{"compound": "HKMG stack (ZrN gate, 2.3 nm HfO2, 0.7 nm SiO2 interlayer) with 2 Al at the cap plane, 3 atom(s) missing from the O plane, 4 missing from the contact plane and 2 O present in the second plane", "method": "LDA", "gate voltage at threshold [V]": 0.315, "log10 of the gate leakage current density [A/cm²]": -6.27, "effective WF [eV]": 4.53, "W_sep [J m-2]": 6.89}
{"compound": "TiN on 1.8 nm HfO2 and 0.7 nm SiO2, cap plane with 1 Al and 1 Y", "method": "LDA", "gate voltage at threshold [V]": -0.390, "sheet carrier concentration in the channel [10¹²/cm²]": 17.9, "effective WF [eV]": 3.81, "W_sep [J m-2]": 5.77}
{"compound": "TiC/HfO2 (1.2 nm)/SiO2 (0.4 nm) with 3 C in the oxygen plane and 4 Ta in the contact plane", "method": "PBE", "gate voltage at threshold [V]": 0.227, "sheet carrier concentration in the channel [10¹²/cm²]": 11.3, "effective WF [eV]": 4.41, "W_sep [J m-2]": 8.01}
{"compound": "HfN/HfO2(1.8 nm)/SiO2(0.7 nm) MOS structure whose oxygen plane contains 1 N", "method": "LDA", "gate voltage at threshold [V]": -0.221, "log10 of the gate leakage current density [A/cm²]": -1.70, "sheet carrier concentration in the channel [10¹²/cm²]": 14.9, "effective WF [eV]": 3.98, "W_sep [J m-2]": 5.99}